First-principles data

(010) InAlS₂ surface (space group Ima2, #46), 9.0 Å slab by HSE06 → calculated direct gap Eg,dir 3.322 eV
Ga₃B₅N₇As (space group R3m, #160) by MS0 (remark: doubtful: it includes the strain energy of another functional's geometry) → E_f -0.5 eV atom⁻¹
MoReS₃Te (space group Pm, #6), Bi-for-Mo substitution (3-fold site), sublattice concentration 1/4 by vdW-DF-C09 (remark: doubtful: it includes the strain energy of another functional's geometry) → substitution energy 4.0 eV
(101̄0) NiCuSn₂ surface (space group P3̄m1, #164), 13.9 Å slab by r2SCAN → nearest-neighbor distance averaged over all atoms 2.529 angstrom, slab thickness between the outermost nuclei 12.48 angstrom, minimum distance between any two atoms 2.477 angstrom
(001) perovskite CaCrO₃ surface, 10.5 Å slab by PBEsol (remark: not the ground state) → mean density of states in a window of roughly ±0.2 eV centred on EF 0.600 states/eV per atom, DOS spin polarization near EF 99.97 %, highest spin moment of any atom 1.855 Bohr magnetons
NiCu₂Al (space group I4/mmm, #139), Ge-for-Al substitution, Ge doping level: 11.1% by OFR2 → mean density of states in a window of roughly ±0.4 eV centred on EF 0.435 states/eV per atom
K₂SCl₆ (space group C2/m, #12), Bi-for-S substitution, sublattice concentration 1/4 by HSE06 → calculated max. energy gap near EF 1.759 eV, calculated occupied-unoccupied gap 0.755 eV, M_tot per cell 1 Bohr magnetons, highest spin moment of any atom 0.144 Bohr magnetons
(010) AuSn₃Sb surface (space group P2₁/c, #14), 6.7 Å slab by rev-vdW-DF2 → mean density of states in a window of roughly ±0.2 eV centred on EF 0.375 states/eV per atom
(110) Ru₄PdSi₅ surface (space group P4/mmm, #123), 8.2 Å slab by HSE06 → calculated energy gap 0.0 eV
TaRuPd₂ (space group P4/mmm, #123), Zr-for-Ta substitution, sublattice concentration 1/8 by PBEsol → substitution energy -0.7 eV
Mg₉InSn₂ (space group P4/mmm, #123), neutral H in an interstitial position, relative to the pure elements, supercell of 24 atoms by r2SCAN+SOC (remark: doubtful: it includes the strain energy of another functional's geometry) → formation energy 0.2 eV
(100) MgZnO₂ surface (space group Pmma, #51), 10.6 Å slab by r2SCAN+D4 → VBM depth below vacuum 5.3 eV
(001) MnSi₂ surface (space group I4/mmm, #139), 14.6 Å slab by LDA (VWN) (remark: doubtful: the run may have ended in a false, metastable or unconverged electronic or spin state) → highest spin moment of any atom 0.000 Bohr magnetons
Pd₂Cu₃ (space group C2/m, #12), Ni-for-Pd substitution, sublattice concentration 1/12 by MACE-MPA-0 (machine-learned potential) → substitution energy 0.4 eV
(100) Sc₂Pd₂Ag surface (space group P4/mbm, #127), 11.0 Å slab by PBEsol → calculated energy gap 0.0 eV
WMo3S4Se4 (space group P-6m2), neutral Mo vacancy (next to 3 S and 3 Se), 36-atom cell by GFN1-xTB (tight binding) (remark: doubtful: it relaxed to a cell whose proportions differ from the given one's by over 8%) → calculated occupied-unoccupied gap 0.000 eV
(100) Hf₂TaNbGe₂ surface (space group Immm, #71), 5.7 Å slab by HSE03 (remark: doubtful: it includes the strain energy of another functional's geometry) → specific surface energy 2.5 J m-2
Au4Si (space group C2221) by mBEEF → mean density of states in a window of roughly ±0.2 eV centred on EF 0.107 states/eV per atom
Y₄CuSn₈ (space group Pmm2, #25), Lu-for-Y substitution (site 2 of 4), sublattice concentration 1/8 by SG4 (remark: doubtful: it includes the strain energy of another functional's geometry) → substitution energy 0.4 eV
MgZnSe₂ (space group Pm, #6) by PBEsol → effective mass of electrons 0.14 mₑ
In₂ZrI₆ (space group R3̄, #148), sheet, 1-layer by HISS → calculated direct gap Eg,dir 2.272 eV
Ti₃Br₅Cl (space group Cm, #8) by rev-vdW-DF2 (remark: doubtful: it relaxed to a cell whose proportions differ from the given one's by over 8%) → E_f -1.5 eV atom⁻¹
In2Ga2P3As (space group Cm), Cd substituting for In (next to 4 P), 1 in 8 by r2SCAN → lattice constant a 15.11 angstrom, lattice constant b 4.026 angstrom, c lattice constant 6.977 angstrom, ⟨dNN⟩ (dopant site, 4-fold coordination) 2.534 angstrom, relative change in volume per atom -0.309 %
B4PAs2Sb (space group R3m), (11-20) surface, 3.4 Å film by MVS → VBM depth below vacuum 5.8 eV